Within DFT (PBE), CaNb2B6 [P6/mmm] is found to have a cell volume per atom of 9.8 Å³ per atom.